Computed values

Compound	Symmetry	Method	Energy of mixing from Ga6AsSb5 and In6AsSb5 in the Cm structure [meV/atom]
In5GaAsSb5	Cm	r²SCAN	20.35
InGa5AsSb5	Cm	GGA-PBE	8.241